[r2SCAN molecular dynamics] H-capped Si0.5Ge0.5(100)-(2×1) surface (one H per dimer atom) to which 6.5 O per nm² have been added, recoil ejection of O from the surface, kick along the outward normal to O, 1 O-Ge and 1 O-Si bonds to the surface, 1.23 Å below the highest atom, 1.22 nm² cell at 0 K, one trajectory at 11.4 eV recoil: magnetisation integrated within the O's atomic spheres at t = 66.72 fs = 1.39 μ_B, magnetisation integrated within the O's atomic spheres at t = 98.32 fs = 1.48 μ_B
[r2SCAN molecular dynamics] chlorinated HfO2(-111) (monoclinic) with 2.3 terminal Cl and 6.9 bridging Cl per square nanometre, recoil ejection of O from the surface, 13.65 eV primary knock-on atom O, 3.14 Å deeper than the outermost atom, 4 O–Hf bonds to the slab, directed along the normal toward vacuum, 1.31 nm² cell, 0 K, one simulation: magnetisation integrated within the O's atomic spheres at t = 4.25 fs = 0.00 μ_B, magnetisation integrated within the O's atomic spheres at t = 8.78 fs = 0.00 μ_B, magnetisation integrated within the O's atomic spheres at t = 13.02 fs = 0.00 μ_B, magnetisation integrated within the O's atomic spheres at t = 19.13 fs = 0.25 μ_B, magnetisation integrated within the O's atomic spheres at t = 26.32 fs = 0.00 μ_B, magnetisation integrated within the O's atomic spheres at t = 32.56 fs = 0.00 μ_B
[r2SCAN molecular dynamics] bare monoclinic ZrO2(-111), recoil ejection of O from the surface, kick 25° from the outward normal at a random open azimuth to the O atom, which has 2 O-Zr bonds to the surface and is outermost, 1.33 nm² cell at 0 K, one trajectory after a recoil of 13.18 eV: magnetisation integrated within the O's atomic spheres at t = 5.11 fs = 0.00 μ_B, magnetisation integrated within the O's atomic spheres at t = 9.92 fs = 0.00 μ_B, magnetisation integrated within the O's atomic spheres at t = 16.31 fs = 0.72 μ_B, magnetisation integrated within the O's atomic spheres at t = 23.44 fs = 0.85 μ_B, magnetisation integrated within the O's atomic spheres at t = 32.38 fs = 0.97 μ_B, magnetisation integrated within the O's atomic spheres at t = 44.7 fs = 1.11 μ_B